Computed values

HSE06+SOC predicts that In0.25Al0.125Ga0.625As/Al0.3125Ga0.6875As on GaAs(001) has a conduction band discontinuity ΔEc (positive if higher in Al0.3125Ga0.6875As) of 0.349 eV, a valence band discontinuity ΔEv (positive if higher in In0.25Al0.125Ga0.625As) of 0.213 eV, a calculated band gap Eg of In0.25Al0.125Ga0.625As of 1.155 eV and a calculated band gap Eg of Al0.3125Ga0.6875As of 1.718 eV.
r²SCAN predicts that interstitially incorporated Na at the SiO2/Si(001) boundary, abrupt interface structure (1.69×10¹⁴ per cm²) (remark: includes band bending; a lone dopant may differ; an idealized interface; this method failed its lab check) has a dopant-induced potential step at the SiO2/Si interface (positive when SiO2 bands rise relative to Si) of -2.24 eV.
r²SCAN with HSE06 band edges gives Pb on ZnTe(001) (remark: this method failed a lab check: a barrier's change between two contacts on one III–V crystal; this method failed a lab check: a barrier's change between two nitrides or other such compounds on Si or Ge) an n-type SBH of 1.18 eV and a p-type SBH of 0.78 eV.
r²SCAN+rVV10 predicts that BaNb4O6(001) [P4/mmm]/LiF(100) [Fm-3m] (remark: this method failed a lab check: work of separation) has a work of separation per unit area of 0.54 J m⁻².
r²SCAN+rVV10 with HSE06 band edges gives a NbPd3(001) [I4/mmm]/ZnAl2Se4(100) [I-4] Schottky contact (remark: this method failed a lab check: a barrier's change between two metals on one substrate) an n-type SBH of 1.45 eV and a p-type SBH of 1.78 eV.
r²SCAN predicts that a CaAu5 contact to Ge(100) has an interfacial energy of 0.23 J m⁻².
r²SCAN with HSE06 band edges gives LaGe on BAs(001) (remark: this method failed its lab check) an n-type SBH of 1.08 eV and a p-type SBH of 0.68 eV.
r²SCAN+rVV10 with HSE06 band edges gives NiAl(110) on TiO2-ended SrTiO3(001) (cubic perovskite structure) an n-type SBH of 0.20 eV.